First-principles data

1. YbPt₅ (P6/mmm, No. 191): revTPSS (remark: doubtful: it includes the strain energy of another functional's geometry) E_form -0.55 eV atom⁻¹
2. BaZnAsF (P4/nmm, No. 129): PBEsol+D3(BJ) (remark: doubtful: it includes the strain energy of another functional's geometry) E_form -1.91 eV atom⁻¹
3. Fe₅Ge₂ (C2/m, No. 12), ferromagnetic: RPA@PBEsol (remark: doubtful: it includes the strain energy of another functional's geometry) E_form -0.08 eV atom⁻¹
4. PtCuGaIn (F4̄3m, No. 216): PBEsol E_form -0.21 eV atom⁻¹
5. LaPt2Ni (P4/mmm): PET-OMat-S (machine-learned potential) E_form -0.62 eV atom⁻¹
6. AgCuSn (I4/mmm): HSE06 (remark: doubtful: it includes the strain energy of another functional's geometry) E_form 0.04 eV atom⁻¹
7. IrNi₂Ge₄ (R3̄m, No. 166): GAM E_form -0.11 eV atom⁻¹
8. Pb₂Sn₂STe₃ (P4mm, No. 99): PET-OMat-S (machine-learned potential) E_form -0.34 eV atom⁻¹
9. Ba2AuN (R-3m): PBEsol+D3(BJ) (remark: doubtful: it includes the strain energy of another functional's geometry) E_form -0.55 eV atom⁻¹
10. In4Pd2GaAl (P-6m2): mBEEF (remark: doubtful: it includes the strain energy of another functional's geometry) E_form -0.27 eV atom⁻¹
11. NbPt₄Se₁₀ (C2/m, No. 12): r2SCAN+rVV10 E_form -0.49 eV atom⁻¹
12. Tl₂PbF₂I₄ (I4/mmm, No. 139): PBEsol E_form -0.97 eV atom⁻¹
13. H5AsCl2 (Imm2): SevenNet-l3i5+D3(BJ) (machine-learned potential) E_form -0.15 eV atom⁻¹
14. Ge5Si7C4 (Pm): r2SCAN E_form 0.32 eV atom⁻¹
15. Cs2PtTe2 (Immm): HSE06 (remark: doubtful: it includes the strain energy of another functional's geometry) E_form -0.98 eV atom⁻¹
16. K₂FeSe₂ (Ibam, No. 72): HSE06 E_form -1.07 eV atom⁻¹